ωB97M-V with measured sublimation enthalpies gives the reaction Rh(C2H4)2Cp(g) + 9 NH3(g) → Rh(s) + 9 HCN(g) + 31/2 H2(g) (remark: this method missed its lab check) a heat of reaction at 298 K (ΔH) of 15.10 eV.
DFT (PBEsol) gives tetragonal (P42/nmc) HfO2 with Be on 3.12% of the cation sites and compensating vacancies on 1.56% of the O sites (clamped to the polar phase's (001) plane at 0% biaxial strain, in its own lowest orientation, one quasi-random Hf31BeO63 cell) (remark: not checked against measurements; the tetragonal cell is distorted, and is tetragonal only on average) a mean optical dielectric constant of 5.04.